When orthorhombic SmNiGa [Pnma] is calculated with PBE, the lattice constant a is 7.021 Å, the unit cell dimension b is 4.379 Å and the c lattice constant is 7.332 Å.

When trigonal Co11Pd3 [P3m1] (+2.4% biaxial strain parallel to (0001)) is calculated with PBEsol, the lattice constant a is 2.618 Å, the c lattice constant is 28.02 Å, the volumetric mass density is 9.664 g/cm³, the average distance from each atom to its closest neighbor is 2.454 Å, the d_min(Co–first shell) is 2.390 Å and the largest Co–ligand distance in the first coordination shell is 2.626 Å.

When tetragonal Sr2HfZrO6 [P4/mmm] is calculated with PBE, the lattice constant a is 5.879 Å, the c lattice constant is 4.156 Å, the volumetric mass density is 6.254 g/cm³ and the average distance from each atom to its closest neighbor is 2.245 Å.

When orthorhombic TiW [Cmmm] (+3% biaxial strain parallel to (010)) is calculated with PBE, the lattice constant a is 3.268 Å, the unit cell dimension b is 4.415 Å, the c lattice constant is 4.619 Å, the volumetric mass density is 11.55 g/cm³, the average distance from each atom to its closest neighbor is 2.746 Å and the d_min(W–first shell) is 2.746 Å.